Calculated properties

We ran r²SCAN, from the Fermi surface on Al3Zn5Ag3 in R3m, No. 160 and found that its ⟨ħω_p⟩ is 5.77 eV.
We ran r²SCAN, from the Fermi surface on Zn2AuAg in I-4m2, No. 119 and found that its ⟨ħω_p⟩ is 7.63 eV.
We ran r²SCAN, from the Fermi surface on RuWB4 in P-6m2, No. 187 and found that its ⟨ħω_p⟩ is 5.10 eV.
When Ca4Ba3Li in R-3m, No. 166 is calculated with r²SCAN, from the Fermi surface, the ⟨ħω_p⟩ is 1.81 eV.
We ran r²SCAN+rVV10, from the Fermi surface on CuIn in P63/mmc and found that its ⟨ħω_p⟩ is 9.01 eV.
When Sn2SbAs3 in Imm2 is calculated with r²SCAN+rVV10, from the Fermi surface, the ⟨ħω_p⟩ is 6.99 eV.
We ran r²SCAN, from the Fermi surface on GaFe2As2 in Pm, No. 6 and found that its ⟨ħω_p⟩ is 1.82 eV.
We ran r²SCAN+rVV10, from the Fermi surface on Sn2Au3Sb in P63/mmc, No. 194 and found that its ⟨ħω_p⟩ is 6.94 eV.
When Po3Se4 in R-3m is calculated with r²SCAN+rVV10, from the Fermi surface, the ⟨ħω_p⟩ is 6.75 eV.
When Bi2PbTl2 in I4mm, No. 107 is calculated with r²SCAN+rVV10, from the Fermi surface, the ⟨ħω_p⟩ is 6.58 eV.
When TaMgN2 in P63/mmc, No. 194 is calculated with r²SCAN, from the Fermi surface, the ⟨ħω_p⟩ is 2.66 eV.
When AcBaN4 in C2/m, No. 12 is calculated with r²SCAN, from the Fermi surface, the ⟨ħω_p⟩ is 2.40 eV.